Computed values

HSE06 predicts that Li2BaP2 in I4/mmm, tetragonal has a computed smallest valence-to-conduction band separation at the same k-point of 0.89 eV.
HSE06 gives NaI3Br3 in P1, triclinic a computed smallest valence-to-conduction band separation at the same k-point of 1.93 eV.
HSE06 predicts that KYO2 in R-3m has a computed smallest valence-to-conduction band separation at the same k-point of 5.87 eV.
HSE06 predicts that ThSe2 in Amm2 has a computed smallest valence-to-conduction band separation at the same k-point of 0.96 eV.
HSE06 gives CsTlF3 in Fm-3m, cubic a computed smallest valence-to-conduction band separation at the same k-point of 3.75 eV.
HSE06 predicts that LiCuGeS3 in Cmc2_1, orthorhombic has a computed smallest valence-to-conduction band separation at the same k-point of 0.57 eV.
HSE06 gives RbSbF6 in R-3, rhombohedral a computed smallest valence-to-conduction band separation at the same k-point of 7.77 eV and a computed band gap in the presence of spin-orbit coupling of 7.76 eV.
HSE06 gives TlTaBr6 in C2/c a computed smallest valence-to-conduction band separation at the same k-point of 2.66 eV and a computed band gap in the presence of spin-orbit coupling of 2.48 eV.
HSE06 gives CaSnGeO5 in C2/c, monoclinic a computed smallest valence-to-conduction band separation at the same k-point of 4.54 eV, a density of 5.00 g/cm³ and an E_compound − E_competing phases of -16 meV per atom.
HSE06 predicts that Mg6HfO8 in Fm-3m, cubic has a computed smallest valence-to-conduction band separation at the same k-point of 6.23 eV.
r2SCAN predicts that BaBiS2I in P2_12_12_1, orthorhombic has a computed smallest valence-to-conduction band separation at the same k-point of 2.48 eV.
HSE06 predicts that Na2S2O8 in P-1, triclinic has a computed smallest valence-to-conduction band separation at the same k-point of 6.21 eV.
HSE06 predicts that SnCl2F2 in I4/mmm has a computed smallest valence-to-conduction band separation at the same k-point of 3.75 eV.
r²SCAN+rVV10 gives Cs3OI in P6_3/mmc, hexagonal a computed smallest valence-to-conduction band separation at the same k-point of 2.22 eV.
HSE06 predicts that CuGa4As3S2 in I-4m2 has a computed smallest valence-to-conduction band separation at the same k-point of 1.14 eV, a density of 4.92 g/cm³ and an E_compound − E_competing phases of 30 meV per atom.
HSE06 predicts that CdPt3O6 in Cmmm, orthorhombic has a computed smallest valence-to-conduction band separation at the same k-point of 1.24 eV, a density of 11.39 g/cm³ and an E_compound − E_competing phases of -58 meV per atom.